Relaxed structures from a DFT study of Ti substituting for Al at the coincidence interface of RuAl(110) with Ti-terminated TiN(111)

They can include metastable forms and reference structures, such as a clean host or a free molecule. Learned potentials proposed many of the starting structures, and made any amorphous part.

A periodic cell (Al77N63Ru78Ti85), relaxed in r2SCAN with the first 68 atoms held:
303
Lattice="-2.9827 8.4365 0 -17.8964 -4.2182 0 0.049 0.2962 22.4024" pbc="T T T"
N -12.57 -0.913 18.349
N -15.535 -0.338 18.343
N -14.607 4.693 18.337
N -14.542 -3.151 18.364
N -17.485 -2.55 18.403
N -9.612 -1.518 18.416
N -18.515 0.248 18.357
N -7.617 0.705 18.439
N -10.617 1.309 18.4
N -13.598 1.882 18.378
N -16.556 2.457 18.387
N -19.497 3.048 18.406
N -8.658 3.514 18.415
N -11.647 4.104 18.364
N -3.623 5.074 18.389
N -6.622 5.694 18.447
N -4.571 7.875 18.431
N -4.587 0.071 18.464
N -2.596 2.283 18.455
N -5.631 2.909 18.454
N -9.627 6.313 18.472
Ti -12.896 -2.577 19.523
Ti -15.791 -1.997 19.533
Ti -11.995 2.434 19.497
Ti -0.883 2.808 19.515
Ti -14.958 3.036 19.514
Ti -12.997 5.222 19.54
Ti -4.922 6.165 19.546
Ti -7.98 -0.923 19.558
Ti -10.929 -0.317 19.562
Ti -13.887 0.222 19.587
Ti -2.849 0.608 19.623
Ti -16.855 0.752 19.596
Ti -5.904 1.201 19.615
Ti -8.972 1.828 19.593
Ti -3.946 3.429 19.582
Ti -17.883 3.623 19.553
Ti -7.011 4.033 19.61
Ti -10.038 4.619 19.611
Ti -1.94 5.539 19.564
Ti -7.95 6.827 19.589
Ti -2.895 8.449 19.572
Ru -15.34 4.634 21.64
Ru -18.453 4.808 21.649
Ru -12.335 0.42 21.672
Ru -9.36 0.365 21.673
Ru -15.378 0.53 21.69
Ru -18.414 0.641 21.697
Ru -0.652 0.641 21.748
Ru -12.19 4.625 21.726
Ru -3.452 4.836 21.716
Ru -6.486 0.363 21.788
Ru -9.165 4.659 21.817
Ru -6.302 4.822 21.774
Al -10.859 -1.746 21.929
Al -13.932 -1.593 21.899
Al -17.003 -1.483 21.92
Ru -3.638 0.549 21.852
Al -13.752 2.548 21.922
Al -10.732 2.527 21.921
Al -16.845 2.63 21.941
Al -7.798 2.546 21.99
Al -4.996 2.647 22.024
Al -2.088 2.718 21.974
Al -19.919 2.755 21.967
Al -10.791 6.669 22.092
Al -4.99 6.977 22.1
Al -7.888 6.814 22.215
Al -16.955 -3.954 1.536
Ru -15.446 -1.882 1.529
Ru -12.421 -1.937 1.52
Al -16.934 0.243 1.509
Al -13.91 0.185 1.492
Al -10.907 0.155 1.508
Ru -15.398 2.306 1.541
Al -16.917 4.432 1.488
Al -13.887 4.377 1.503
Al -2.031 4.481 1.545
Ru -9.429 -1.964 1.602
Ru -18.445 -1.843 1.582
Al -7.957 0.172 1.601
Al -2.046 0.266 1.622
Ru -12.384 2.269 1.554
Ru -9.415 2.276 1.599
Ru -6.464 2.309 1.645
Ru -18.425 2.359 1.56
Ru -3.515 2.352 1.627
Al -10.885 4.363 1.598
Al -4.968 4.451 1.623
Ru -3.508 6.597 1.638
Al -5.019 0.216 1.675
Al -7.902 4.403 1.662
Ru -9.442 6.491 1.734
Ru -6.461 6.563 1.739
Al -13.911 -1.909 3.625
Ru -15.424 0.2 3.612
Ru -12.418 0.191 3.613
Ru -18.402 4.435 3.633
Ru -15.411 4.412 3.615
Al -16.92 -1.896 3.663
Al -10.937 -1.92 3.682
Ru -18.419 0.215 3.65
Ru -9.442 0.189 3.673
Ru -6.477 0.199 3.746
Ru -3.497 0.218 3.75
Ru -0.512 0.228 3.694
Al -19.892 2.33 3.721
Al -16.917 2.316 3.66
Al -13.918 2.3 3.658
Al -10.925 2.301 3.704
Al -2.025 2.327 3.72
Ru -12.43 4.401 3.664
Ru -9.442 4.409 3.732
Ru -3.488 4.442 3.708
Al -7.953 2.309 3.761
Al -4.98 2.322 3.778
Ru -6.456 4.428 3.752
Al -10.955 6.519 3.779
Al -7.958 6.532 3.835
Al -4.965 6.546 3.809
Ru -15.397 -1.928 5.74
Al -16.921 0.181 5.718
Al -13.925 0.202 5.676
Al -10.932 0.215 5.731
Al -16.894 4.404 5.727
Al -13.934 4.425 5.75
Ru -18.409 -1.932 5.795
Ru -12.429 -1.902 5.764
Ru -9.46 -1.891 5.836
Al -7.966 0.219 5.827
Al -1.994 0.189 5.831
Ru -18.398 2.293 5.808
Ru -15.427 2.299 5.761
Ru -12.443 2.326 5.776
Ru -9.457 2.335 5.845
Al -19.878 4.402 5.768
Al -10.96 4.434 5.803
Al -1.996 4.408 5.795
Al -4.979 0.209 5.868
Ru -6.474 2.324 5.892
Ru -3.482 2.303 5.88
Al -7.971 4.434 5.852
Al -4.969 4.419 5.853
Ru -9.466 6.546 5.897
Ru -6.467 6.531 5.905
Ru -3.468 6.518 5.868
Ti -16.862 -1.976 7.837
Al -13.883 -1.917 7.837
Ru -15.41 0.182 7.789
Ru -12.445 0.244 7.778
Al -13.971 2.345 7.849
Al -10.943 -1.872 7.908
Ru -0.472 0.13 7.929
Ru -18.385 0.157 7.888
Ru -9.473 0.265 7.906
Al -16.904 2.275 7.891
Al -11.001 2.374 7.91
Ru -18.359 4.369 7.878
Ru -15.423 4.426 7.869
Ru -12.465 4.464 7.91
Ru -6.479 0.24 7.984
Ru -3.456 0.185 7.98
Al -19.863 2.259 7.974
Al -4.972 2.305 8.026
Al -1.951 2.26 7.977
Al -8.001 2.358 8.006
Ru -6.494 4.428 7.97
Ru -3.463 4.378 7.954
Ru -9.502 4.469 7.955
Al -4.965 6.482 8.006
Al -10.975 6.586 8.002
Al -7.978 6.554 8.02
Al -13.934 0.212 9.712
Al -16.843 0.037 9.84
Al -11.043 0.362 9.816
Al -19.743 4.318 9.943
Al -16.824 4.375 9.901
Al -14.027 4.486 9.92
Al -1.86 0.079 10.004
Al -4.923 0.196 10.017
Al -7.997 0.349 9.982
Al -1.929 4.283 9.957
Al -4.998 4.408 9.973
Al -11.103 4.509 9.993
Al -8.09 4.488 9.993
Ru -15.195 -1.969 10.075
Ru -12.359 -1.773 10.125
Ru -15.531 2.199 10.145
Ru -12.668 2.373 10.098
Ru -18.226 -2.05 10.177
Ru -9.487 -1.762 10.24
Ru -18.379 2.191 10.198
Ru -9.652 2.409 10.185
Ru -3.426 6.396 10.216
Ru -6.463 6.506 10.226
Ru -9.501 6.619 10.243
Ru -3.391 2.234 10.269
Ru -6.504 2.405 10.273
Ti -12.95 -2.579 12.303
Ti -16.01 -1.981 12.297
Ti -13.888 0.235 12.331
Ti -11.798 2.44 12.305
Ti -14.825 3.025 12.304
Ti -17.896 3.638 12.334
Ti -12.867 5.231 12.319
Ti -1.998 5.742 12.349
Ti -4.981 6.305 12.319
Ti -7.949 6.834 12.328
Ti -7.923 -1.063 12.352
Ti -10.873 -0.452 12.357
Ti -3.06 0.619 12.383
Ti -16.915 0.903 12.375
Ti -5.953 1.199 12.392
Ti -8.836 1.835 12.373
Ti -1.04 2.834 12.353
Ti -3.951 3.435 12.363
Ti -6.877 4.021 12.402
Ti -9.842 4.624 12.417
Ti -3.062 8.472 12.401
N -12.209 0.745 13.444
N -16.261 -3.657 13.462
N -11.237 -2.082 13.476
N -14.27 -1.447 13.451
N -17.266 -0.811 13.489
N -9.24 0.139 13.497
N -1.37 1.173 13.517
N -15.215 1.367 13.473
N -18.215 1.988 13.529
N -10.188 2.953 13.549
N -13.179 3.543 13.498
N -2.338 4.012 13.509
N -16.208 4.151 13.46
N -5.28 4.6 13.528
N -8.238 5.174 13.537
N -11.219 5.748 13.514
N -6.283 -0.468 13.564
N -4.31 1.772 13.552
N -7.228 2.364 13.577
N -3.323 6.811 13.558
N -6.302 7.395 13.572
Ti -14.588 -3.131 14.645
Ti -17.564 -2.516 14.69
Ti -9.573 -1.543 14.7
Ti -12.573 -0.928 14.675
Ti -15.573 -0.317 14.672
Ti -18.568 0.306 14.704
Ti -7.612 0.678 14.742
Ti -10.567 1.277 14.69
Ti -13.541 1.866 14.658
Ti -2.644 2.299 14.724
Ti -16.534 2.497 14.679
Ti -19.525 3.119 14.708
Ti -11.565 4.095 14.724
Ti -14.566 4.703 14.673
Ti -3.639 5.136 14.716
Ti -6.615 5.712 14.726
Ti -9.576 6.298 14.732
Ti -4.632 7.933 14.749
Ti -4.641 0.086 14.771
Ti -5.605 2.895 14.76
Ti -8.571 3.5 14.765
N -12.905 -2.604 15.908
N -15.883 -2.002 15.924
N -10.92 -0.389 15.934
N -13.901 0.209 15.91
N -16.88 0.81 15.929
N -11.911 2.415 15.934
N -14.893 3.015 15.916
N -17.874 3.628 15.933
N -12.909 5.236 15.936
N -7.933 -0.989 15.98
N -2.971 0.625 15.993
N -5.948 1.226 16.007
N -8.927 1.821 15.978
N -0.977 2.825 15.956
N -3.963 3.432 15.984
N -6.943 4.043 16
N -9.925 4.642 15.98
N -1.971 5.64 15.959
N -4.957 6.25 15.988
N -7.935 6.85 16.005
N -2.965 8.453 15.961
Ti -14.213 -1.464 17.145
Ti -13.265 3.558 17.149
Ti -11.24 -2.056 17.171
Ti -17.206 -0.875 17.169
Ti -6.282 -0.45 17.241
Ti -9.281 0.164 17.214
Ti -12.26 0.76 17.183
Ti -1.291 1.141 17.229
Ti -15.222 1.346 17.19
Ti -18.197 1.923 17.199
Ti -7.271 2.356 17.241
Ti -10.272 2.963 17.19
Ti -2.313 3.942 17.209
Ti -16.23 4.164 17.156
Ti -5.303 4.565 17.237
Ti -19.194 4.76 17.194
Ti -11.268 5.781 17.224
Ti -3.27 6.755 17.214
Ti -6.265 7.378 17.247
Ti -4.267 1.754 17.272
Ti -8.296 5.193 17.258

A periodic cell (Al77N63Ru78Ti85), relaxed in r2SCAN with the first 68 atoms held:
303
Lattice="-2.9827 8.4365 0 -17.8964 -4.2182 0 0.049 0.2962 22.4024" pbc="T T T"
N -12.57 -0.913 18.349
N -15.535 -0.338 18.343
N -14.607 4.693 18.337
N -14.542 -3.151 18.364
N -17.485 -2.55 18.403
N -9.612 -1.518 18.416
N -18.515 0.248 18.357
N -7.617 0.705 18.439
N -10.617 1.309 18.4
N -13.598 1.882 18.378
N -16.556 2.457 18.387
N -19.497 3.048 18.406
N -8.658 3.514 18.415
N -11.647 4.104 18.364
N -3.623 5.074 18.389
N -6.622 5.694 18.447
N -4.571 7.875 18.431
N -4.587 0.071 18.464
N -2.596 2.283 18.455
N -5.631 2.909 18.454
N -9.627 6.313 18.472
Ti -12.896 -2.577 19.523
Ti -15.791 -1.997 19.533
Ti -11.995 2.434 19.497
Ti -0.883 2.808 19.515
Ti -14.958 3.036 19.514
Ti -12.997 5.222 19.54
Ti -4.922 6.165 19.546
Ti -7.98 -0.923 19.558
Ti -10.929 -0.317 19.562
Ti -13.887 0.222 19.587
Ti -2.849 0.608 19.623
Ti -16.855 0.752 19.596
Ti -5.904 1.201 19.615
Ti -8.972 1.828 19.593
Ti -3.946 3.429 19.582
Ti -17.883 3.623 19.553
Ti -7.011 4.033 19.61
Ti -10.038 4.619 19.611
Ti -1.94 5.539 19.564
Ti -7.95 6.827 19.589
Ti -2.895 8.449 19.572
Ru -15.34 4.634 21.64
Ru -18.453 4.808 21.649
Ru -12.335 0.42 21.672
Ru -9.36 0.365 21.673
Ru -15.378 0.53 21.69
Ru -18.414 0.641 21.697
Ru -0.652 0.641 21.748
Ru -12.19 4.625 21.726
Ru -3.452 4.836 21.716
Ru -6.486 0.363 21.788
Ru -9.165 4.659 21.817
Ru -6.302 4.822 21.774
Al -10.859 -1.746 21.929
Al -13.932 -1.593 21.899
Al -17.003 -1.483 21.92
Ru -3.638 0.549 21.852
Al -13.752 2.548 21.922
Al -10.732 2.527 21.921
Al -16.845 2.63 21.941
Al -7.798 2.546 21.99
Al -4.996 2.647 22.024
Al -2.088 2.718 21.974
Al -19.919 2.755 21.967
Al -10.791 6.669 22.092
Al -4.99 6.977 22.1
Al -7.888 6.814 22.215
Al -16.955 -3.953 1.533
Ru -15.447 -1.882 1.533
Ru -12.424 -1.937 1.525
Al -16.934 0.244 1.507
Al -13.909 0.186 1.494
Al -10.907 0.155 1.51
Ru -15.398 2.306 1.537
Ru -12.383 2.27 1.55
Al -16.917 4.433 1.488
Al -13.888 4.379 1.506
Al -2.031 4.482 1.543
Ru -9.428 -1.964 1.601
Ru -18.443 -1.843 1.586
Al -7.955 0.172 1.601
Al -2.044 0.267 1.624
Ru -9.409 2.277 1.592
Ru -6.461 2.31 1.645
Ru -18.429 2.359 1.554
Ru -3.51 2.354 1.633
Al -10.883 4.364 1.597
Al -4.966 4.451 1.622
Ru -3.508 6.598 1.639
Al -5.015 0.217 1.677
Al -7.899 4.405 1.661
Ru -9.439 6.492 1.733
Ru -6.459 6.565 1.739
Al -13.922 -1.908 3.643
Ru -18.42 0.219 3.644
Ru -15.421 0.207 3.612
Ru -12.418 0.194 3.618
Al -16.929 2.318 3.64
Al -13.915 2.303 3.641
Ru -18.404 4.436 3.629
Ru -15.414 4.411 3.62
Al -16.919 -1.894 3.679
Al -10.936 -1.918 3.681
Ru -9.439 0.189 3.671
Ru -6.474 0.201 3.745
Ru -0.509 0.227 3.694
Al -19.891 2.333 3.723
Al -10.908 2.302 3.684
Al -2.008 2.327 3.741
Ru -12.425 4.4 3.665
Ru -9.436 4.412 3.729
Ru -3.486 4.443 3.71
Ru -3.492 0.221 3.753
Al -7.951 2.31 3.76
Al -4.978 2.323 3.779
Ru -6.454 4.43 3.752
Al -10.953 6.52 3.778
Al -7.954 6.536 3.835
Al -4.963 6.548 3.809
Al -16.925 0.187 5.703
Al -13.926 0.207 5.684
Al -10.925 0.215 5.73
Ru -15.438 2.313 5.745
Al -16.914 4.422 5.728
Al -13.927 4.434 5.746
Ru -18.393 -1.927 5.821
Ru -15.409 -1.915 5.76
Ru -12.425 -1.901 5.766
Ru -9.456 -1.889 5.836
Al -7.962 0.22 5.826
Al -1.982 0.197 5.834
Ru -18.392 2.295 5.805
Ru -12.428 2.331 5.754
Ru -9.454 2.337 5.843
Al -19.872 4.41 5.773
Al -10.948 4.443 5.8
Al -1.989 4.406 5.793
Al -4.976 0.211 5.867
Ru -6.469 2.325 5.892
Ru -3.479 2.304 5.88
Al -7.968 4.436 5.853
Al -4.967 4.421 5.852
Ru -9.46 6.55 5.896
Ru -6.461 6.534 5.906
Ru -3.465 6.518 5.868
Al -13.896 -1.913 7.834
Ru -15.44 0.155 7.782
Ru -12.433 0.222 7.782
Ti -13.973 2.334 7.796
Al -16.867 -1.984 7.895
Al -10.93 -1.879 7.911
Ru -18.373 0.136 7.88
Ru -0.461 0.137 7.927
Ru -9.469 0.268 7.906
Al -16.92 2.281 7.899
Al -10.997 2.368 7.907
Ru -18.369 4.38 7.883
Ru -15.432 4.438 7.865
Ru -12.453 4.472 7.91
Ru -6.473 0.246 7.986
Ru -3.455 0.184 7.98
Al -19.852 2.252 7.972
Al -4.966 2.309 8.024
Al -1.948 2.254 7.98
Al -7.994 2.363 8.007
Ru -6.487 4.434 7.969
Ru -3.459 4.378 7.952
Ru -9.502 4.468 7.957
Al -4.952 6.492 8.007
Al -10.963 6.597 8.001
Al -7.977 6.554 8.02
Al -13.947 0.207 9.706
Al -16.853 0.042 9.834
Al -11.032 0.355 9.819
Al -19.747 4.309 9.943
Al -1.918 4.281 9.95
Al -16.835 4.377 9.902
Al -14.028 4.473 9.919
Al -1.853 0.079 9.998
Al -4.921 0.196 10.019
Al -7.992 0.35 9.982
Al -4.995 4.409 9.972
Al -11.1 4.507 9.999
Al -8.086 4.489 9.991
Ru -15.213 -1.962 10.064
Ru -12.359 -1.778 10.12
Ru -12.658 2.36 10.103
Ru -18.209 -2.054 10.173
Ru -9.483 -1.766 10.237
Ru -18.379 2.193 10.202
Ru -15.537 2.197 10.157
Ru -9.65 2.409 10.187
Ru -3.423 6.392 10.218
Ru -6.461 6.507 10.225
Ru -9.499 6.619 10.244
Ru -3.386 2.233 10.267
Ru -6.498 2.407 10.273
Ti -12.958 -2.579 12.3
Ti -16.007 -1.987 12.295
Ti -13.894 0.24 12.328
Ti -11.8 2.441 12.313
Ti -1.043 2.827 12.345
Ti -14.826 3.029 12.313
Ti -17.898 3.632 12.34
Ti -12.869 5.232 12.318
Ti -2.002 5.737 12.35
Ti -4.983 6.303 12.319
Ti -7.951 6.832 12.329
Ti -7.926 -1.064 12.352
Ti -10.878 -0.449 12.36
Ti -3.062 0.615 12.381
Ti -16.917 0.896 12.375
Ti -5.956 1.197 12.392
Ti -8.838 1.833 12.374
Ti -3.953 3.431 12.362
Ti -6.879 4.019 12.402
Ti -9.843 4.623 12.418
Ti -3.061 8.468 12.401
N -12.212 0.746 13.447
N -16.262 -3.66 13.463
N -11.24 -2.082 13.475
N -14.27 -1.446 13.452
N -17.267 -0.816 13.487
N -9.242 0.138 13.497
N -1.37 1.17 13.514
N -15.217 1.367 13.474
N -18.217 1.984 13.53
N -13.179 3.545 13.501
N -2.34 4.009 13.509
N -16.21 4.151 13.462
N -5.281 4.598 13.527
N -8.239 5.173 13.537
N -11.22 5.748 13.515
N -6.284 -0.469 13.565
N -4.311 1.769 13.551
N -7.229 2.363 13.577
N -10.191 2.952 13.551
N -3.324 6.809 13.559
N -6.303 7.393 13.572
Ti -14.589 -3.132 14.645
Ti -17.564 -2.519 14.688
Ti -9.575 -1.543 14.7
Ti -12.574 -0.929 14.675
Ti -15.574 -0.318 14.67
Ti -18.569 0.304 14.704
Ti -7.614 0.676 14.742
Ti -10.567 1.277 14.693
Ti -13.543 1.864 14.659
Ti -2.644 2.297 14.722
Ti -16.535 2.495 14.68
Ti -19.527 3.117 14.709
Ti -11.567 4.096 14.725
Ti -14.568 4.703 14.673
Ti -3.641 5.134 14.716
Ti -6.616 5.71 14.726
Ti -9.576 6.297 14.732
Ti -4.633 7.931 14.749
Ti -4.642 0.085 14.77
Ti -5.606 2.893 14.76
Ti -8.572 3.499 14.766
N -12.907 -2.604 15.908
N -15.884 -2.002 15.924
N -10.922 -0.39 15.934
N -13.903 0.208 15.911
N -16.881 0.808 15.929
N -11.912 2.416 15.935
N -14.895 3.016 15.917
N -17.875 3.627 15.933
N -12.91 5.237 15.936
N -7.934 -0.989 15.98
N -2.972 0.624 15.993
N -5.949 1.225 16.007
N -8.928 1.821 15.978
N -0.978 2.824 15.956
N -3.964 3.431 15.983
N -6.943 4.043 15.999
N -9.926 4.642 15.981
N -1.972 5.638 15.959
N -4.958 6.249 15.988
N -7.935 6.849 16.005
N -2.966 8.453 15.961
Ti -14.213 -1.465 17.145
Ti -13.266 3.558 17.15
Ti -11.241 -2.057 17.171
Ti -17.206 -0.875 17.169
Ti -6.282 -0.45 17.241
Ti -9.281 0.164 17.214
Ti -12.261 0.76 17.184
Ti -1.291 1.14 17.229
Ti -15.222 1.346 17.19
Ti -18.198 1.922 17.199
Ti -7.271 2.356 17.241
Ti -10.272 2.963 17.191
Ti -2.313 3.941 17.208
Ti -16.231 4.164 17.155
Ti -5.304 4.565 17.238
Ti -19.194 4.759 17.194
Ti -11.268 5.781 17.224
Ti -3.27 6.755 17.214
Ti -6.266 7.378 17.247
Ti -4.268 1.754 17.272
Ti -8.296 5.193 17.258

A slab (Al77N63Ru78Ti85, net moment 15.9 μB), relaxed in r2SCAN with the first 68 atoms held:
303
Lattice="-2.9827 8.4365 0 -17.8964 -4.2182 0 0 0 33.09" pbc="T T F"
N -14.542 -3.151 12.512
N -12.57 -0.913 12.497
N -15.535 -0.338 12.491
N -18.515 0.248 12.505
N -10.617 1.309 12.548
N -13.598 1.882 12.526
N -16.556 2.457 12.535
N -11.647 4.104 12.512
N -14.607 4.693 12.485
N -3.623 5.074 12.537
N -17.485 -2.55 12.551
N -9.612 -1.518 12.564
N -4.587 0.071 12.612
N -7.617 0.705 12.587
N -2.596 2.283 12.603
N -5.631 2.909 12.602
N -19.497 3.048 12.554
N -8.658 3.514 12.564
N -6.622 5.694 12.595
N -9.627 6.313 12.62
N -4.571 7.875 12.579
Ti -11.995 2.434 13.645
Ti -12.896 -2.577 13.671
Ti -15.791 -1.997 13.681
Ti -18.78 -1.41 13.663
Ti -7.98 -0.923 13.706
Ti -10.929 -0.317 13.71
Ti -13.887 0.222 13.735
Ti -16.855 0.752 13.744
Ti -19.837 1.321 13.712
Ti -8.972 1.828 13.741
Ti -14.958 3.036 13.662
Ti -3.946 3.429 13.73
Ti -17.883 3.623 13.701
Ti -20.792 4.231 13.72
Ti -12.997 5.222 13.688
Ti -4.922 6.165 13.694
Ti -7.95 6.827 13.738
Ti -2.849 0.608 13.771
Ti -5.904 1.201 13.764
Ti -7.011 4.033 13.758
Ti -10.038 4.619 13.76
Ru -15.47 -3.628 15.797
Ru -12.335 0.42 15.821
Ru -9.36 0.365 15.821
Ru -15.378 0.53 15.838
Ru -18.414 0.641 15.845
Ru -15.34 4.634 15.788
Ru -6.486 0.363 15.936
Ru -0.652 0.641 15.897
Ru -12.19 4.625 15.875
Ru -6.302 4.822 15.922
Ru -3.452 4.836 15.864
Al -13.932 -1.593 16.047
Ru -3.638 0.549 16
Ru -9.165 4.659 15.965
Al -10.859 -1.746 16.077
Al -17.003 -1.483 16.068
Al -13.752 2.548 16.07
Al -10.732 2.527 16.069
Al -7.798 2.546 16.138
Al -16.845 2.63 16.089
Al -2.088 2.718 16.123
Al -19.919 2.755 16.115
Al -7.808 -1.767 16.24
Al -4.996 2.647 16.172
Al -4.99 6.977 16.248
Al -7.888 6.814 16.363
Ti -17.89 -4.203 6.531
Ti -12.9 -2.585 6.501
Ti -15.892 -1.993 6.508
Ti -18.882 -1.392 6.531
Ti -7.923 -0.965 6.541
Ti -10.908 -0.364 6.515
Ti -13.898 0.226 6.502
Ti -16.889 0.818 6.508
Ti -19.877 1.419 6.529
Ti -8.919 1.845 6.539
Ti -11.901 2.445 6.516
Ti -14.89 3.04 6.504
Ti -17.882 3.633 6.511
Ti -9.914 4.658 6.541
Ti -12.895 5.257 6.517
Ti -2.974 0.623 6.551
Ti -5.945 1.236 6.555
Ti -3.969 3.436 6.552
Ti -6.941 4.049 6.556
Ti -4.961 6.248 6.55
Ti -7.932 6.863 6.556
N -16.224 -3.674 7.629
N -11.242 -2.048 7.624
N -14.23 -1.455 7.616
N -17.218 -0.861 7.63
N -9.254 0.165 7.649
N -12.239 0.762 7.623
N -15.228 1.354 7.616
N -18.214 1.952 7.63
N -10.25 2.979 7.648
N -13.235 3.575 7.622
N -16.222 4.166 7.616
N -11.243 5.792 7.648
N -6.276 -0.438 7.675
N -1.311 1.149 7.657
N -4.291 1.76 7.677
N -7.271 2.373 7.673
N -2.307 3.96 7.654
N -5.289 4.572 7.675
N -8.266 5.185 7.673
N -3.3 6.775 7.656
N -6.281 7.387 7.678
Ti -14.565 -3.139 8.823
Ti -17.542 -2.546 8.846
Ti -9.59 -1.515 8.846
Ti -12.573 -0.921 8.824
Ti -15.56 -0.326 8.828
Ti -18.543 0.272 8.846
Ti -10.586 1.294 8.848
Ti -13.571 1.888 8.825
Ti -16.552 2.481 8.828
Ti -19.532 3.083 8.848
Ti -14.569 4.705 8.827
Ti -4.623 0.086 8.899
Ti -7.605 0.695 8.878
Ti -2.628 2.278 8.875
Ti -5.613 2.891 8.89
Ti -8.599 3.507 8.881
Ti -11.586 4.111 8.851
Ti -3.628 5.094 8.871
Ti -6.613 5.707 8.886
Ti -9.594 6.317 8.874
Ti -4.621 7.908 8.876
N -12.906 -2.599 10.072
N -15.878 -2.01 10.081
N -18.864 -1.41 10.103
N -7.937 -0.978 10.125
N -10.921 -0.377 10.089
N -13.901 0.212 10.072
N -2.961 0.61 10.137
N -16.877 0.803 10.078
N -5.95 1.226 10.148
N -19.859 1.403 10.101
N -8.936 1.835 10.119
N -11.922 2.431 10.083
N -14.906 3.019 10.069
N -3.962 3.416 10.127
N -17.876 3.614 10.081
N -6.954 4.036 10.138
N -20.852 4.217 10.106
N -9.935 4.65 10.119
N -12.913 5.249 10.086
N -4.95 6.236 10.129
N -7.938 6.85 10.146
Ti -16.206 -3.687 11.35
Ti -11.242 -2.051 11.326
Ti -14.215 -1.462 11.313
Ti -17.205 -0.879 11.325
Ti -12.26 0.762 11.334
Ti -15.223 1.345 11.343
Ti -10.28 2.971 11.347
Ti -13.266 3.564 11.31
Ti -16.227 4.158 11.315
Ti -6.28 -0.448 11.389
Ti -9.279 0.17 11.362
Ti -1.287 1.131 11.378
Ti -4.27 1.754 11.418
Ti -18.197 1.917 11.35
Ti -7.277 2.36 11.392
Ti -2.309 3.938 11.36
Ti -5.303 4.562 11.386
Ti -8.296 5.195 11.407
Ti -11.267 5.785 11.374
Ti -3.272 6.752 11.365
Ti -6.266 7.378 11.4
Al -16.867 4.733 18.046
Al -16.899 -3.651 18.087
Ru -15.395 -1.577 18.088
Ru -12.378 -1.64 18.081
Ru -18.387 -1.537 18.132
Al -10.866 0.448 18.071
Al -16.879 0.546 18.073
Al -13.86 0.484 18.059
Ru -15.347 2.604 18.096
Ru -12.338 2.561 18.107
Ru -9.37 2.567 18.142
Ru -18.372 2.663 18.113
Al -13.844 4.673 18.061
Al -1.974 4.784 18.101
Ru -9.386 -1.673 18.152
Al -7.917 0.465 18.156
Al -4.97 0.512 18.224
Al -1.992 0.568 18.172
Ru -6.415 2.605 18.185
Ru -3.46 2.655 18.172
Al -10.842 4.657 18.151
Al -7.854 4.699 18.21
Al -4.911 4.752 18.17
Ru -3.454 6.902 18.184
Ru -9.395 6.784 18.279
Ru -6.41 6.862 18.281
Al -16.865 -1.581 20.232
Al -13.878 -1.605 20.205
Al -10.898 -1.627 20.236
Ru -18.355 0.532 20.22
Ru -15.365 0.51 20.198
Ru -12.378 0.486 20.201
Ru -9.41 0.479 20.241
Ru -0.455 0.542 20.245
Al -16.857 2.624 20.215
Al -13.865 2.599 20.217
Ru -18.352 4.743 20.2
Ru -15.366 4.714 20.19
Ru -12.384 4.693 20.227
Al -7.93 -1.627 20.317
Ru -6.433 0.495 20.293
Ru -3.442 0.528 20.296
Al -19.839 2.643 20.265
Al -10.882 2.591 20.253
Al -7.918 2.598 20.28
Al -4.928 2.623 20.294
Al -1.946 2.641 20.263
Ru -9.393 4.699 20.281
Ru -6.403 4.725 20.295
Ru -3.43 4.748 20.262
Al -4.912 6.856 20.338
Al -7.905 6.83 20.364
Al -16.85 -3.699 22.337
Ru -15.362 -1.597 22.337
Ru -12.388 -1.609 22.34
Al -16.856 0.512 22.321
Al -13.874 0.503 22.313
Al -10.9 0.497 22.341
Ru -15.367 2.613 22.333
Ru -12.387 2.605 22.349
Al -16.856 4.725 22.313
Al -13.883 4.713 22.325
Ru -18.349 -1.59 22.368
Ru -9.42 -1.617 22.38
Al -7.929 0.494 22.376
Al -4.933 0.51 22.398
Al -1.933 0.514 22.374
Ru -18.341 2.625 22.354
Ru -9.401 2.608 22.388
Ru -6.43 2.615 22.391
Ru -3.424 2.622 22.383
Al -10.903 4.713 22.359
Al -7.911 4.726 22.389
Al -4.914 4.728 22.392
Al -1.934 4.738 22.356
Ru -9.413 6.828 22.421
Ru -6.411 6.839 22.433
Ru -3.42 6.845 22.401
Al -16.844 -1.597 24.45
Al -13.872 -1.601 24.441
Ru -18.339 0.507 24.446
Ru -15.363 0.506 24.427
Ru -12.393 0.504 24.437
Al -16.852 2.617 24.447
Al -13.884 2.61 24.44
Ru -18.336 4.736 24.436
Ru -15.37 4.721 24.43
Al -10.906 -1.606 24.464
Al -7.94 -1.621 24.497
Ru -9.415 0.505 24.463
Ru -6.438 0.485 24.491
Ru -3.426 0.492 24.489
Ru -0.44 0.521 24.461
Al -19.812 2.634 24.481
Al -10.909 2.609 24.466
Al -7.91 2.614 24.507
Ti -4.926 2.617 24.54
Al -1.942 2.619 24.491
Ru -12.401 4.711 24.45
Ru -9.412 4.712 24.474
Ru -6.422 4.744 24.493
Ru -3.414 4.747 24.483
Al -7.926 6.835 24.518
Al -4.903 6.836 24.512
Al -16.837 -3.723 26.541
Ru -15.356 -1.606 26.544
Al -16.841 0.506 26.528
Al -13.881 0.506 26.526
Al -10.916 0.506 26.541
Ru -15.364 2.616 26.544
Al -16.851 4.723 26.528
Al -13.892 4.729 26.534
Ru -18.318 -1.605 26.556
Ru -12.397 -1.604 26.552
Ru -9.43 -1.604 26.577
Al -7.945 0.506 26.566
Al -4.927 0.512 26.59
Al -1.915 0.495 26.559
Ru -18.322 2.616 26.564
Ru -12.405 2.617 26.552
Ru -9.433 2.619 26.57
Ru -6.446 2.616 26.629
Ru -3.401 2.616 26.622
Al -10.915 4.735 26.552
Al -7.933 4.736 26.566
Al -4.918 4.72 26.59
Al -1.906 4.726 26.555
Ru -9.421 6.845 26.593
Ru -6.414 6.835 26.593
Ru -3.411 6.824 26.585
